{"formula": "silicon-II", "xc": "MACE-MPA-0 (machine-learned potential)", "incompressibility [GPa]": 100, "measured": "Si (diamond, Fd-3m): bulk modulus = 99 GPa"}
{"formula": "hexagonal K2CdZnP2", "sg": "P-6m2", "xc": "r²SCAN", "incompressibility [GPa]": 37}
{"formula": "Hf2ZrTaN4", "sg": "Cmmm", "xc": "PET-OMat-S (machine-learned potential)", "incompressibility [GPa]": 271}
{"formula": "Ca4ZnO5", "sg": "R-3m", "xc": "rigid-ion Morse (force field)", "incompressibility [GPa]": 126}
{"formula": "tetragonal MgZnF4", "sg": "P-421m", "xc": "SevenNet-0+D3(BJ) (machine-learned potential)", "incompressibility [GPa]": 99}
{"formula": "Mg3ZnO4", "sg": "R-3m", "xc": "r2SCAN+rVV10", "incompressibility [GPa]": 176}
{"formula": "hcp elemental silver", "sg": "P63/mmc", "case": "started as hcp", "xc": "PBE", "incompressibility [GPa]": 91, "measured": "Ag (Fm-3m): bulk modulus = 100.7 GPa (298 K, isothermal)"}
{"formula": "cubic CdSe (cadmium selenide)", "sg": "Fm-3m", "xc": "PBEsol", "incompressibility [GPa]": 72, "measured": "bulk modulus = 74 GPa (6-coordinate, high-pressure phase)"}